DFT results

Compound, Symmetry, System, Theory, Remark, Result
rhombohedral SrSi2, R-3m, -, HSE, -, density of states within about 0.4 eV of the Fermi energy 0.114 states/eV per atom
La8Ge5Sn, I-4, "Si substituting for Ge (site 1 of 2), 1 in 10", r²SCAN, -, density of states within about 0.4 eV of the Fermi energy 0.415 states/eV per atom
Pb4Mg2Ge2SeS7, Fmm2, -, GGA-PBEsol, -, computed Eg 0.00 eV
monoclinic Hg3Zn5S4Te4, Pm, "Sb-on-Te substitution (site 4 of 4), 1 in 8", DFT-LDA, doubtful: it includes the strain energy of another functional's geometry, substitutional energy 1.23 eV
zinc-blende ZnSe, F-43m, "B substituting for Zn, 1 in 16", r2SCAN+D3(BJ), -, substitutional energy 4.08 eV
Hf5Se4, I4/m, "neutral Hf vacancy (12-fold site), 27-atom cell, Hf-rich", PET-OMAD-S (machine-learned potential), -, energy of formation 1.71 eV
monoclinic Pb4CdTe5, C2/m, "Al-on-Pb substitution (site 2 of 2), 1 in 12", rev-vdW-DF2, -, computed HOMO-LUMO energy gap ΔEHL 0.000 eV
cubic IrO2, Pa-3, "Se-on-O substitution, 1 in 16", GGA-PBEsol, -, density of states within about 0.4 eV of the Fermi energy 0.562 states/eV per atom